With r2SCAN+rVV10, we obtain for RuO4 adsorbed on a full inhibitor layer of benzenethiol (bound by PhSH → C6H5S* + ½ H2; 5.4 per nm²), less one molecule per cell, on clean Cu(111) (1.48 nm² cell) (remark: it binds more strongly between the inhibitors; the adsorbed precursor is ionized, so this holds only at about one per cell) a smallest separation between an Ru atom of the molecule and an H atom of an inhibitor of 3.03 Å, a Δz of the precursor's Ru from the undisturbed layer's top heavy atom, positive above it of 2.2 Å and a net Bader charge of the adsorbed molecule of -0.53 e.

With r2SCAN+rVV10, we obtain for (2,4-dimethylpentadienyl)(ethylcyclopentadienyl)ruthenium adsorbed on a full inhibitor layer of acetic acid (bound by AcOH + OH* → C2H3O2* + H2O; 3.4 per nm²), less one molecule per cell, on amorphous SiO2 with 4.1 OH per nm² (1.45 nm² cell) (remark: one patch of a glass that a learned potential made; the slab has a lower form) a smallest separation between an Ru atom of the molecule and an H atom of an inhibitor of 2.94 Å, a Δz of the precursor's Ru from the undisturbed layer's top heavy atom, positive above it of 0.3 Å and a net Bader charge of the adsorbed molecule of 0.03 e.

With r2SCAN+rVV10, we obtain for bis(ethylcyclopentadienyl)ruthenium adsorbed on a full inhibitor layer of ethanol (bound by EtOH → C2H5O* + ½ H2; 5.7 per nm²) on clean Ru(0001) (1.57 nm² cell) a smallest separation between an Ru atom of the molecule and an H atom of an inhibitor of 2.95 Å, a Δz of the precursor's Ru from the undisturbed layer's top heavy atom, positive above it of 3.2 Å and a net Bader charge of the adsorbed molecule of 0.02 e.

Calculations on RuO4 adsorbed on a full inhibitor layer of octylphosphonic acid (bound by OctPO3H2 + NH2* → PC8H18O3* + NH3; 4.3 per nm²) on amorphous Si3N4 with surface densities of 4.3 NH2 and 4.3 NH per nm² (1.16 nm² cell) with r2SCAN+rVV10 (remark: one patch of a glass that a learned potential made; the slab has a lower form) yield a smallest separation between an Ru atom of the molecule and an H atom of an inhibitor of 3.06 Å, a Δz of the precursor's Ru from the undisturbed layer's top heavy atom, positive above it of -1.3 Å and a net Bader charge of the adsorbed molecule of -0.07 e.